ωB97M-V/C-PCM//B3LYP-D4 gives the aqueous cleavage of the Si-O bond of Si(OSiH3)F2-OSiH3 (a cluster model of SiO2) by HF with HCl (3 further explicit waters, etchant at 1 mol/L, its parts already together, associative path) (remark: this method missed its lab check) a Gibbs energy barrier at 25 °C (largest rise from the reactants or any minimum reached first) of 61.0 kJ/mol and a log10 of the Eyring rate per bond in s⁻¹ (25 °C, 1 mol/L of preassociated etchant) of 2.1.